r2SCAN with HSE06 band edges + a hydrogenic model with r2SCAN's band mass gives an interstitial H atom in ZnO (optimal growth conditions for doping, H at -0.71 eV on a chemical-potential scale where the pure element is 0) (remark: not checked against measurements) a formation energy with Fermi level at valence band top (charge 0) of 1.64 eV.
r2SCAN with HSE06 band edges predicts that Al on Ti's site in tetragonal PbTiO3 in P4mm (in the growth that favours it most, with chemical potentials relative to the elements of -6.62 eV for Al and -8.05 eV for Ti) (remark: not checked against measurements) has a formation energy with Fermi level at valence band top (charge -1) of 1.71 eV and a formation energy with Fermi level in mid gap of 0.18 eV.
r2SCAN with HSE06 band edges predicts that substitutional La on the Hf site in ordered Hf0.5Zr0.5O2 in Cmmm (under the most favourable growth conditions for the dopant, Δμ_La = -8.08 eV and Δμ_Hf = -9.21 eV relative to the elemental phases) (remark: the host itself is unstable; the chemical potentials are unsure; not checked against measurements) has a formation energy with Fermi level at valence band top (charge +1) of 3.13 eV, a formation energy with Fermi level at valence band top (charge -1) of 3.62 eV and a formation energy with Fermi level in mid gap of 0.97 eV.
r2SCAN with HSE06 band edges predicts that an interstitial Ag atom in MgO (optimal growth conditions for doping, Ag at 0 eV on a chemical-potential scale where the pure element is 0) (remark: a lower state may be missing; not checked against measurements) has a formation energy with Fermi level at valence band top (charge +1) of 6.65 eV, a formation energy with Fermi level at valence band top (charge 0) of 12.29 eV, a formation energy with Fermi level at valence band top (charge -1) of 18.60 eV and a formation energy with Fermi level in mid gap of 9.91 eV.
DFT-HSE06 predicts that substitutional N on the O site in YAG (Y3Al5O12) (using elemental reference phases for the atomic chemical potentials) (remark: an unsure finite-size correction; not checked against measurements) has a formation energy with Fermi level at valence band top (charge +5) of -1.27 eV.
r2SCAN with HSE06 band edges predicts that substitutional Zn on the Si site in alpha-Si3N4 in P31c (at the 6c position, 4 × N at ⟨d⟩ = 1.73 Å, under the growth limit most favourable to the dopant (Δμ_Zn = -0.2 eV, Δμ_Si = -1.6 eV, zero = pure element)) (remark: not checked against measurements) has a formation energy with Fermi level at valence band top (charge 0) of 5.11 eV, a formation energy with Fermi level at valence band top (charge -2) of 8.05 eV and a formation energy with Fermi level in mid gap of 1.92 eV.
r2SCAN with HSE06 band edges predicts that interstitial P in α-Ga2O3 in R-3c (in the growth that favours it most, with chemical potentials relative to the elements of -0.71 eV for P) (remark: a lower state may be missing; not checked against measurements) has a formation energy with Fermi level at valence band top (charge +1) of 2.46 eV and a formation energy with Fermi level at valence band top (charge -1) of 11.85 eV.
r2SCAN+rVV10 with HSE06 band edges gives substitutional vanadium on the Cd site in CdTe (under the most favourable growth conditions for the dopant, Δμ_V = -0.25 eV and Δμ_Cd = 0 eV relative to the elemental phases) (remark: not checked against measurements) a formation energy with Fermi level at valence band top (charge +1) of 0.24 eV, a formation energy with Fermi level at valence band top (charge 0) of 1.12 eV, a formation energy with Fermi level at valence band top (charge -1) of 3.28 eV and a formation energy with Fermi level in mid gap of 1.02 eV.
r2SCAN with HSE06 band edges gives substitutional F on the O site in tetragonal ZrO2 (under the most favourable growth conditions for the dopant, Δμ_F = -4.95 eV and Δμ_O = -5.34 eV relative to the elemental phases) (remark: not checked against measurements) a formation energy with Fermi level at valence band top (charge +1) of -4.51 eV, a formation energy with Fermi level at valence band top (charge -1) of 6.21 eV and a formation energy with Fermi level in mid gap of -1.65 eV.
r2SCAN with HSE06 band edges gives substitutional Fe on the Ga site in ZnInGaO4 in R3m (under the most favourable growth conditions for the dopant, Δμ_Fe = -2.59 eV and Δμ_Ga = -3.76 eV relative to the elemental phases) (remark: the defect may not keep this charge in a larger cell; not checked against measurements) a formation energy with Fermi level at valence band top (charge -1) of 3.97 eV.
r2SCAN+rVV10 with HSE06 band edges predicts that an interstitial Ti atom in tungstenite (WS2) in P63/mmc (optimal growth conditions for doping, Ti at -2.13 eV on a chemical-potential scale where the pure element is 0) (remark: a lower state may be missing; not checked against measurements) has a formation energy with Fermi level at valence band top (charge +3) of 2.26 eV, a formation energy with Fermi level at valence band top (charge +2) of 1.94 eV, a formation energy with Fermi level at valence band top (charge +1) of 2.83 eV, a formation energy with Fermi level at valence band top (charge 0) of 4.39 eV and a formation energy with Fermi level in mid gap of 3.52 eV.
r2SCAN with HSE06 band edges predicts that substitutional vanadium on the Al site in Al7BN8 in Cm (ordered alloy, 4b site with 4 N nearest neighbors at an average distance of 1.90 Å, under the growth conditions most favorable for the defect, Δμ_V = -1.68 eV and Δμ_Al = -2.23 eV relative to the elemental phases) (remark: the host itself is unstable; the chemical potentials are unsure; an unsure finite-size correction; not checked against measurements) has a formation energy with Fermi level at valence band top (charge -3) of 15.70 eV and a formation energy with Fermi level at valence band top (charge -4) of 21.07 eV.
r2SCAN with HSE06 band edges predicts that an interstitial P atom in α-quartz SiO2 in P3221 (optimal growth conditions for doping, P at 0 eV on a chemical-potential scale where the pure element is 0) (remark: a lower state may be missing; not checked against measurements) has a formation energy with Fermi level at valence band top (charge +1) of 1.31 eV, a formation energy with Fermi level at valence band top (charge 0) of 4.64 eV, a formation energy with Fermi level at valence band top (charge -1) of 9.91 eV, a formation energy with Fermi level at valence band top (charge -2) of 17.20 eV and a formation energy with Fermi level in mid gap of 4.64 eV.
r2SCAN+rVV10 with HSE06 band edges gives interstitial C in wurtzite CdS in P63mc (in the growth that favours it most, with chemical potentials relative to the elements of 0 eV for C) (remark: a lower state may be missing; not checked against measurements) a formation energy with Fermi level at valence band top (charge +2) of 2.99 eV, a formation energy with Fermi level at valence band top (charge +1) of 3.61 eV, a formation energy with Fermi level at valence band top (charge 0) of 5.01 eV, a formation energy with Fermi level at valence band top (charge -1) of 7.39 eV, a formation energy with Fermi level at valence band top (charge -2) of 10.32 eV and a formation energy with Fermi level in mid gap of 4.72 eV.
r2SCAN+rVV10 with HSE06 band edges gives substitutional Ge on the Te site in 2H-MoTe2 (under the most favourable growth conditions for the dopant, Δμ_Ge = 0 eV and Δμ_Te = -0.19 eV relative to the elemental phases) (remark: a lower state may be missing; not checked against measurements) a formation energy with Fermi level at valence band top (charge -1) of 2.35 eV.
r2SCAN with HSE06 band edges gives interstitial Mg in Si2ON2 in Cmc21 (in the growth that favours it most, with chemical potentials relative to the elements of -1.45 eV for Mg) (remark: a lower state may be missing; an unsure finite-size correction; not checked against measurements) a formation energy with Fermi level at valence band top (charge +2) of -4.02 eV and a formation energy with Fermi level in mid gap of 2.60 eV.
r2SCAN with HSE06 band edges + a hydrogenic model with r2SCAN's band mass predicts that substitutional Mo on the In site in InN (for atomic reservoirs at Δμ(Mo) = -1.07 eV and Δμ(In) = 0 eV, zero being the pure element) (remark: an unsure finite-size correction; not checked against measurements) has a formation energy with Fermi level at valence band top (charge +2) of -2.38 eV, a formation energy with Fermi level at valence band top (charge +1) of -1.72 eV and a formation energy with Fermi level at valence band top (charge 0) of -1.05 eV.
r2SCAN with HSE06 band edges gives an interstitial Si atom in baddeleyite-type HfO2 (optimal growth conditions for doping, Si at 0 eV on a chemical-potential scale where the pure element is 0) (remark: a lower state may be missing; not checked against measurements) a formation energy with Fermi level at valence band top (charge +2) of -3.58 eV, a formation energy with Fermi level at valence band top (charge +1) of 1.53 eV and a formation energy with Fermi level at valence band top (charge 0) of 5.56 eV.
r2SCAN+rVV10 with HSE06 band edges gives Ge on In's site in In3AlAs4 in P-43m (an ordered alloy, in the growth that favours it most, with chemical potentials relative to the elements of 0 eV for Ge and -0.61 eV for In) (remark: not checked against measurements) a formation energy with Fermi level at valence band top (charge +1) of -0.34 eV and a formation energy with Fermi level in mid gap of 0.18 eV.
r2SCAN with HSE06 band edges predicts that substitutional As on the Si site in hafnon (HfSiO4) (under the most favourable growth conditions for the dopant, Δμ_As = -0.76 eV and Δμ_Si = -6.1 eV relative to the elemental phases) (remark: not checked against measurements) has a formation energy with Fermi level at valence band top (charge +1) of -2.76 eV, a formation energy with Fermi level at valence band top (charge 0) of 1.79 eV, a formation energy with Fermi level at valence band top (charge -1) of 5.86 eV and a formation energy with Fermi level in mid gap of 0.86 eV.
r2SCAN+rVV10 with HSE06 band edges gives substitutional Y on the As site in monoclinic As2Se3 (at the 4e position coordinated by 3 Se atoms, mean bond length 2.42 Å, optimal growth conditions for incorporation, with Y and As chemical potentials of -5.14 and 0 eV referenced to the pure elements) (remark: not converged with the cell's size; not checked against measurements) a formation energy with Fermi level at valence band top (charge +2) of 0.54 eV, a formation energy with Fermi level at valence band top (charge +1) of 1.06 eV, a formation energy with Fermi level at valence band top (charge 0) of 1.20 eV and a formation energy with Fermi level in mid gap of 1.20 eV.
r2SCAN with HSE06 band edges predicts that an interstitial Ag atom in tetragonal rutile SnO2 (optimal growth conditions for doping, Ag at 0 eV on a chemical-potential scale where the pure element is 0) (remark: a lower state may be missing; an unsure finite-size correction; not checked against measurements) has a formation energy with Fermi level at valence band top (charge +3) of -0.26 eV.
r2SCAN with HSE06 band edges gives substitutional La on the Ti site in tetragonal BaTiO3 (under the most favourable growth conditions for the dopant, Δμ_La = -7.53 eV and Δμ_Ti = -8.88 eV relative to the elemental phases) (remark: the perfect host is probably unstable at 0 K; not checked against measurements) a formation energy with Fermi level at valence band top (charge +1) of 3.70 eV, a formation energy with Fermi level at valence band top (charge -1) of 3.15 eV and a formation energy with Fermi level in mid gap of 1.49 eV.
r2SCAN with HSE06 band edges predicts that Sn on As's site in zinc-blende AlAs in F-43m (in the growth that favours it most, with chemical potentials relative to the elements of 0 eV for Sn and -1.25 eV for As) (remark: not checked against measurements) has a formation energy with Fermi level at valence band top (charge +2) of 1.25 eV, a formation energy with Fermi level at valence band top (charge +1) of 1.28 eV, a formation energy with Fermi level at valence band top (charge 0) of 1.64 eV, a formation energy with Fermi level at valence band top (charge -1) of 2.54 eV and a formation energy with Fermi level in mid gap of 1.50 eV.